formula, space group, case, functional, result, experimental value
MnCo5, P-3m1, -, r²SCAN, volumetric mass density 8.53 g cm⁻³; energy above the convex hull of competing phases 5 meV/atom; cohesive energy per atom 4.55 eV per atom; electronic density of states at the Fermi level N(E_F) 0.88 per eV per atom, -
Th3P4-type La3Se4, -, -, r²SCAN, volumetric mass density 6.45 g cm⁻³; energy above the convex hull of competing phases 18 meV/atom; cohesive energy per atom 5.43 eV per atom; electronic density of states at the Fermi level N(E_F) 0.97 per eV per atom, -
Pd5BiSe, P4/mmm, -, r²SCAN, volumetric mass density 11.14 g cm⁻³; energy above the convex hull of competing phases 47 meV/atom; cohesive energy per atom 3.83 eV per atom; electronic density of states at the Fermi level N(E_F) 0.58 per eV per atom, -
Gd8Al7SiO24, P-1, -, r²SCAN, volumetric mass density 7.51 g cm⁻³; energy above the convex hull of competing phases 61 meV/atom; cohesive energy per atom 6.74 eV per atom; electronic density of states at the Fermi level N(E_F) 0.48 per eV per atom, -
ZrTi2N, P63/mmc, -, r²SCAN, volumetric mass density 5.56 g cm⁻³; energy above the convex hull of competing phases 113 meV/atom; cohesive energy per atom 5.96 eV per atom; electronic density of states at the Fermi level N(E_F) 1.06 per eV per atom, -
LiMn2Al8, Pbam, -, r²SCAN, volumetric mass density 3.05 g cm⁻³; energy above the convex hull of competing phases 100 meV/atom; cohesive energy per atom 3.45 eV per atom; electronic density of states at the Fermi level N(E_F) 0.28 per eV per atom, -
Ga36ON36, Cm, treated as non-magnetic, r²SCAN, volumetric mass density 6.07 g cm⁻³; cohesive energy per atom 4.42 eV per atom, -
La3ScAl8, R3m, -, r²SCAN, volumetric mass density 4.39 g cm⁻³; energy above the convex hull of competing phases 37 meV/atom; cohesive energy per atom 4.21 eV per atom; electronic density of states at the Fermi level N(E_F) 0.70 per eV per atom, -
LaFeRhSi2, P4/nmm, treated as non-magnetic, r²SCAN, volumetric mass density 6.92 g cm⁻³; cohesive energy per atom 5.46 eV per atom; electronic density of states at the Fermi level N(E_F) 0.522 per eV per atom, -
Y5Re2O12, C2/m, -, r²SCAN, volumetric mass density 6.74 g cm⁻³; energy above the convex hull of competing phases -15 meV/atom; cohesive energy per atom 6.86 eV per atom, -
NiGe2, Cmce, -, revTPSS, volumetric mass density 7.76 g cm⁻³; electronic density of states at the Fermi level N(E_F) 0.38 per eV per atom, -
CaPd3, Pm-3m, -, r²SCAN, volumetric mass density 8.74 g cm⁻³; energy above the convex hull of competing phases 49 meV/atom; cohesive energy per atom 4.12 eV per atom; electronic density of states at the Fermi level N(E_F) 0.72 per eV per atom, -
Pd32B, Pm-3m, no spin, r2SCAN+rVV10, volumetric mass density 11.84 g cm⁻³; cohesive energy per atom 4.53 eV per atom; electronic density of states at the Fermi level N(E_F) 1.91 per eV per atom, -
In5SnSb3Te, P1, -, r²SCAN, volumetric mass density 5.50 g cm⁻³; energy above the convex hull of competing phases 4 meV/atom; cohesive energy per atom 2.75 eV per atom, -
Ta2Rh5Ge, P4/mmm, -, r²SCAN, volumetric mass density 13.46 g cm⁻³; energy above the convex hull of competing phases 73 meV/atom; cohesive energy per atom 6.43 eV per atom; electronic density of states at the Fermi level N(E_F) 0.58 per eV per atom, -
CdGeP2 chalcopyrite, -, -, r2SCAN+rVV10, volumetric mass density 4.62 g cm⁻³; energy above the convex hull of competing phases -24 meV/atom; cohesive energy per atom 3.28 eV per atom, density = 4.48 g/cm³ (chalcopyrite)